According to r2SCAN, CoZr₆Ge₂ (P6̄2m, No. 189) has an absolute value of the nuclear quadrupole coupling constant of germanium of 24.6 MHz and a highest NQR transition frequency for Ge of 4.11 MHz. At the r2SCAN level, InZnZr (C2/m, No. 12) shows an absolute value of the nuclear quadrupole coupling constant of zinc of 9.76 MHz, a highest NQR transition frequency for Zn of 2.68 MHz, an electric field gradient (EFG) Vzz at indium nuclei of 10.7 ×10²¹ V/m², an EFG asymmetry (In) of 0.64, an absolute value of the nuclear quadrupole coupling constant of indium of 199 MHz and a highest NQR transition frequency for In of 32.0 MHz.